Calculated properties

At the r2SCAN meta-GGA level, the point defect Mn_Ga in beta-gallium oxide (oct. Ga site, charge state 0, 2S = 4) shows a distance between Mn and its nearest O neighbour of 1.92 Å, a k_stretch(Mn–O) for the nearest O of 7.6 eV/Å², a Mn–O distance to the 2nd nearest O atom of 1.94 Å, a bond-stretching force constant between manganese and its 2nd closest oxygen atom of 6.8 eV/Å², a distance between Mn and its 3rd closest O neighbor of 1.96 Å and a Mn–O stretching force constant for the 3rd nearest O atom of 5.9 eV/Å². According to optB88-vdW//rev-vdW-DF2, CHOH on Ru(10-15) with 2.2 TMM nm⁻² preadsorbed (1.35 nm² cell, tmm: trimethylenemethane) (remark: the same calculation in rev-vdW-DF2 missed its lab check on clean surfaces; the layer rearranges into a lower form than its reference; the layer has a lower arrangement that the search missed; the search may have missed a lower arrangement of the layer) has a formation energy E_f with respect to gaseous CH4, H2O and H2 of 0.87 eV and a shift in adsorption energy vs. the clean surface (positive if weaker) of 0.01 eV. At the HISS level, H interstitial in amorphous In-Ga-O (In:Ga = 3:1) (structure 1, 180 atoms per cell, E_F = E_C, μ = ½E(H2)) (remark: a learned potential made the glass; the activation energy is too high, to judge by measurements) shows a ΔE_f(min) + ΔE_m(long-range) for charge state +1 of 0.25 eV. According to ωB97X-D3(BJ), gaseous Co(vtms)(CO)(NO)⁺ (doublet, rearranged, cation of: carbonyl(nitrosyl)(vinyltrimethylsilane)cobalt) has a vibrational zero-point energy of 4.644 eV. According to a mean-field microkinetic model on optB88-vdW//rev-vdW-DF2 (worse than guessing on published processes), thermal ALD of HfSi on Si-terminated HfSi(210) (axes b < c < a) from HfCpCl3, then SiHCl3, then H2 (doses: 10 Pa for 2 s then 100 Pa for 10 s then 100 Pa for 10 s, with 5 s purges) (remark: this model missed its lab check; the model has no sink for the precursor's carbon, so any that stays limits growth; some by-products' volatility is assumed; no growth of HfSi, with solid HfC favoured; that may be false, as this functional puts deposition too far uphill) has a net number of Hf atoms deposited per unit area per cycle at 400 °C of 0.00 atoms/nm² and a net number of Si atoms deposited per unit area per cycle at 400 °C of 0.00 atoms/nm². According to r2SCAN meta-GGA, Au on Si's site next to Sn on Si's site in diamond cubic Si in Fd-3m (net spin 2 μB at charge +1 and 1 μB at charge 0) (remark: the spin is unsure) has a ΔQ (+1/0) of 2.13 amu^½ Å and a max. atomic displacement, +1/0 of 0.11 Å. At the rev-vdW-DF2 level, the band of the Hf-O stretch of OH bonded to Hf (mixed with the bend of OH bonded to Hf; the 3rd highest in wavenumber of 3 such; 2 modes per cell) at the reacting site before the step Hf-O-H* + SiH(NMe2)3 → Hf-O-SiH(NMe2)2* + HNMe2 (earlier: HfCl4 binds at O-H and loses Cl as HCl, then H2O replaces the grafted group's Cl with OH, releasing HCl (three times)) on OH-terminated α-cristobalite SiO2(101) with 4.9 single Si-OH groups per nm² (cell covering 1.6 square nanometres) (remark: such values missed their lab check in r2SCAN+rVV10) shows an intensity-weighted centroid of the harmonic frequencies of 531 1/cm. At the B3LYP-D4/C-PCM level, the second intermediate (Int2) in aqueous F⁻ cleavage of the Si-Ge bond in the Si(OH)3-Ge(SiH3)3 SiGe cluster model (3 further explicit waters, etchant at 1 mol/L, associative path; at this point: with the bond broken and a new group on the center) shows a Si–Ge distance to the leaving group of 4.261 Å, a Si–F bond distance (new bond) of 1.612 Å and a ∠(new bond, bond to LG) of 119 °. At the r²SCAN+rVV10 level, Sn/TaC(100) (single adatom, bare surface) (remark: this method missed its lab check on barriers) shows an E_a for hopping along the fast-diffusion direction of 0.589 eV. At the RPBE//r²SCAN+rVV10 level, the reaction HCl(g) → Cl(surface) + 1/2 H2(g) on initially bare Pd(100), after adsorbing 13.2 Cl per nm² (1.21 nm² cell) (remark: r2SCAN+rVV10 missed its lab check; a rebuilt layer, which a real surface needn't reach; its electronic state is in doubt; r2SCAN+rVV10's magnetism here may be an artefact) shows a cumulative average reaction energy up to this coverage, starting from zero of 0.11 eV. At the optB88-vdW on rev-vdW-DF2 geometries level, an ordered monolayer of the phosphonic acid C10H6F17O3P (R-PO(OH)2 → RPO3H* + ½ H2, R = 1H,1H,2H,2H-perfluorodecyl) on unmodified iridium (111) (remark: not checked against measurements; a thicker slab probably binds a little more strongly; a small difference, which magnifies errors) shows a reaction energy per additional molecule as coverage goes from 2.24 to 2.62 nm⁻² (negative if favourable) of -2.9 eV and a reaction energy per additional molecule as coverage goes from 2.62 to 3.14 nm⁻² (negative if favourable) of -4.0 eV. At the PBEsol on HSE06 geometries level, the S_N–O_N center in cubic boron nitride (charge +1, spin 1/2, about Cs symmetry, nucleus: N with 4 B at 1.53 to 1.58 Å, 4.0 Å from the atom with the most spin) (remark: this charge is never the stable one; the sign means little, as η is near 1) shows a ¹⁴N nuclear quadrupole coupling constant of -0.38 MHz. According to r²SCAN on r²SCAN+rVV10 geometries, a surface Al atom (bonded to 3 O, and to O of the adsorbate; 0.6 Å below the adsorbate-free surface's top heavy atom) beside reacted MeOH (split into CH3O (on Al) and H (on O)) on pristine surface of amorphous Al2O3 (adsorbed at an areal density of 0.90/nm²) (remark: one small patch, and a learned potential made the glass; other products may be lower) has a ground-state q_Bader(Al) of 2.48 e and a Bader charge of Al with the core hole (hole charge included) of 2.96 e. According to HSE06-D3(BJ)//r²SCAN+rVV10, the etch step (*Ge)2(*GeBr)GeBr + Cl(g) → (*Ge)2GeBrCl + *GeBr• (Cl• breaking the Ge-Ge dimer bond) on Br-terminated Ge(100)-(2×1), one Br per dimer atom (simulation cell with a 1.28 nm² cross-section parallel to the surface) (remark: this method missed its lab check on barriers; a barrierless path may exist; semilocal DFT tends to lower or remove radicals' barriers) has a barrier height for the reverse reaction of 0.17 eV. At the HSE06 hybrid DFT level, the point defect Re_Mg in ordered Mg0.125Zn0.875Se in F-43m (alloy with ordered site occupancies) (remark: spin-orbit coupling matters here, and is left out; less sure for a partly filled d or f shell; the host's gap may be too narrow) shows a trap level E_t − E_v (+2/+1) of 0.59 eV, a trap depth E_c − E_t (+2/+1) of 1.91 eV, a trap level E_t − E_v (+1/0) of 1.63 eV and a trap depth E_c − E_t (+1/0) of 0.86 eV. At the HSE06 hybrid DFT level, interstitial Ta in zinc-blende ZnS in F-43m (with the pure elements as reservoirs) (remark: a lower state may be missing; a hybrid suits this metal reservoir poorly; not checked against measurements) shows an energy of defect formation with the Fermi level at the gap centre of 4.12 eV, a thermodynamically stable charge state at E_F = E_VBM + E_g/2 of 2 e, a defect formation energy at the valence band maximum (q = +3) of 0.05 eV, a defect formation energy at the valence band maximum (q = +2) of 0.74 eV, a defect formation energy at the valence band maximum (q = +1) of 3.09 eV and a defect formation energy at the valence band maximum (q = -1) of 9.36 eV.